{"compound": "trigonal SnSi5C4Ge2", "space_group": "P3m1", "system": "ε = -1.5% along [1-100], all other strain components zero", "method": "DFT-PBE", "mean distance to the nearest neighbour [Å]": 1.982, "shortest distance from Sn to its first shell of neighbours [Å]": 2.118, "longest distance from Sn to its first shell of neighbours [Å]": 2.121}
{"compound": "rhombohedral LiBiTe2", "space_group": "R3m", "system": "in the LiInTe2 lattice", "method": "DFT-PBEsol", "mean distance to the nearest neighbour [Å]": 2.775, "mean distance from the Bi site to its 4 nearest neighbours [Å]": 3.020}
{"compound": "rhombohedral IrCo", "space_group": "R-3m", "system": "(11-20) biaxial strain, ε∥ = -2.4%, ε⊥ = 0", "method": "DFT-PBEsol", "mean distance to the nearest neighbour [Å]": 2.507, "shortest distance from Co to its first shell of neighbours [Å]": 2.507, "longest distance from Co to its first shell of neighbours [Å]": 2.635}
{"compound": "PtZrSnSe6", "system": "sheet, on the lattice of HfZrSnSe6", "method": "DFT-PBEsol", "mean distance to the nearest neighbour [Å]": 2.564, "height between the outermost atoms [Å]": 3.020, "mean distance from the Pt site to its 6 nearest neighbours [Å]": 2.521}
{"compound": "monoclinic LiSbSe2", "space_group": "Cm", "system": "(001) biaxial strain, ε∥ = +3%, ε⊥ = 0", "method": "DFT (LDA)", "mean distance to the nearest neighbour [Å]": 2.636, "shortest distance from Sb to its first shell of neighbours [Å]": 2.536, "longest distance from Sb to its first shell of neighbours [Å]": 3.126}
{"compound": "monoclinic InGa2Al3N6", "space_group": "Cm", "system": "ε = +3% along [100], all other strain components zero", "method": "DFT-PBEsol", "mean distance to the nearest neighbour [Å]": 1.937, "shortest distance from Ga to its first shell of neighbours [Å]": 1.969, "longest distance from Ga to its first shell of neighbours [Å]": 2.002}
{"compound": "monoclinic Sn4Ge9Si3", "space_group": "Cm", "system": "(100) biaxial strain, ε∥ = -3%, ε⊥ = 0", "method": "DFT-PBE", "mean distance to the nearest neighbour [Å]": 2.465, "shortest distance from Sn to its first shell of neighbours [Å]": 2.547, "longest distance from Sn to its first shell of neighbours [Å]": 2.764}
{"compound": "rhombohedral PtCoO2", "space_group": "R-3m", "system": "ε = -4.5% along [11-20], all other strain components zero", "method": "DFT-r2SCAN", "mean distance to the nearest neighbour [Å]": 1.898, "shortest distance from Pt to its first shell of neighbours [Å]": 1.989, "longest distance from Pt to its first shell of neighbours [Å]": 1.989}
{"compound": "Bi2Sb2Se3Te3", "space_group": "R3m", "system": "+2% biaxial strain in the (0001) plane, other dimensions held", "method": "PBE+D3(BJ)", "mean distance to the nearest neighbour [Å]": 3.006, "shortest distance from Bi to its first shell of neighbours [Å]": 2.907, "longest distance from Bi to its first shell of neighbours [Å]": 3.089}
{"compound": "rhombohedral MgAl2N2", "space_group": "R-3m", "system": "in the MgIn2N2 lattice", "method": "DFT-PBE", "mean distance to the nearest neighbour [Å]": 2.189, "mean distance from the Al site to its 3 nearest neighbours [Å]": 2.116}
{"compound": "monoclinic Hg5STe4", "space_group": "Cm", "system": "in the Cd5STe4 lattice", "method": "DFT-PBEsol", "mean distance to the nearest neighbour [Å]": 2.725, "mean distance from the Hg site to its 4 nearest neighbours [Å]": 2.759}
{"compound": "rhombohedral SnCdTe2", "space_group": "R3m", "system": "+4.5% shear, axes [1-100] and [11-20]", "method": "PBE+D3(BJ)", "mean distance to the nearest neighbour [Å]": 2.837, "shortest distance from Sn to its first shell of neighbours [Å]": 2.865, "longest distance from Sn to its first shell of neighbours [Å]": 2.983}
{"compound": "rhombohedral YSc3InN5", "space_group": "R3m", "system": "+1.5% shear, axes [1-100] and [0001]", "method": "DFT-PBEsol", "mean distance to the nearest neighbour [Å]": 2.258, "shortest distance from In to its first shell of neighbours [Å]": 2.275, "longest distance from In to its first shell of neighbours [Å]": 2.346}
{"compound": "delta-WN", "space_group": "P-6m2", "system": "+1.8% shear, axes [11-20] and [0001]", "method": "DFT-PBEsol", "mean distance to the nearest neighbour [Å]": 2.168, "shortest distance from N to its first shell of neighbours [Å]": 2.168, "longest distance from N to its first shell of neighbours [Å]": 2.202}
{"compound": "rhombohedral Cu2F3", "space_group": "R-3c", "system": "in the Ag2F3 lattice", "method": "DFT-PBEsol", "mean distance to the nearest neighbour [Å]": 2.191, "mean distance from the Cu site to its 6 nearest neighbours [Å]": 2.287}
{"compound": "W2MoS4Se2", "system": "freestanding sheet, strained +1.5% along both in-plane axes", "method": "DFT-PBEsol", "mean distance to the nearest neighbour [Å]": 2.431, "height between the outermost atoms [Å]": 3.264, "shortest distance from W to its first shell of neighbours [Å]": 2.401, "longest distance from W to its first shell of neighbours [Å]": 2.526}
{"compound": "VPBr", "system": "freestanding sheet, strained +2% along both in-plane axes", "method": "DFT-PBEsol", "mean distance to the nearest neighbour [Å]": 2.427, "height between the outermost atoms [Å]": 3.071, "shortest distance from P to its first shell of neighbours [Å]": 2.345, "longest distance from P to its first shell of neighbours [Å]": 2.345}
{"compound": "tetragonal CdSnO2", "space_group": "P4mm", "system": "in the MgSnO2 lattice", "method": "r2SCAN+D3(BJ)", "mean distance to the nearest neighbour [Å]": 2.170, "mean distance from the Cd site to its 4 nearest neighbours [Å]": 2.232}
{"compound": "pyrochlore Bi2Os2O7", "system": "(001) biaxial strain, ε∥ = +1.5%, ε⊥ = 0", "method": "DFT-r2SCAN", "mean distance to the nearest neighbour [Å]": 2.086, "shortest distance from Os to its first shell of neighbours [Å]": 2.016, "longest distance from Os to its first shell of neighbours [Å]": 2.023}
{"compound": "Fe8Co7Ni", "space_group": "P4/mmm", "system": "+1% biaxial strain in the (001) plane, other dimensions held", "method": "DFT-PBE", "mean distance to the nearest neighbour [Å]": 2.478, "shortest distance from Co to its first shell of neighbours [Å]": 2.465, "longest distance from Co to its first shell of neighbours [Å]": 2.486}
{"compound": "monoclinic Ni4GeSi3", "space_group": "Pm", "system": "ε = +1.5% along [100], all other strain components zero", "method": "DFT-PBE", "mean distance to the nearest neighbour [Å]": 2.315, "shortest distance from Ge to its first shell of neighbours [Å]": 2.366, "longest distance from Ge to its first shell of neighbours [Å]": 2.768}
{"compound": "monoclinic BiSb3Se4Te2", "space_group": "Pm", "system": "(001) biaxial strain, ε∥ = +3%, ε⊥ = 0", "method": "PBE+D3(BJ)", "mean distance to the nearest neighbour [Å]": 2.863, "shortest distance from Se to its first shell of neighbours [Å]": 2.724, "longest distance from Se to its first shell of neighbours [Å]": 2.999}
{"compound": "hexagonal ScN", "space_group": "P63mc", "system": "in the InN lattice", "method": "DFT (LDA)", "mean distance to the nearest neighbour [Å]": 2.129, "mean distance from the Sc site to its 4 nearest neighbours [Å]": 2.141}
{"compound": "rhombohedral ScInAl2O6", "space_group": "R3", "system": "(10-10) biaxial strain, ε∥ = +2%, ε⊥ = 0", "method": "DFT-PBEsol", "mean distance to the nearest neighbour [Å]": 1.944, "shortest distance from O to its first shell of neighbours [Å]": 1.897, "longest distance from O to its first shell of neighbours [Å]": 2.300}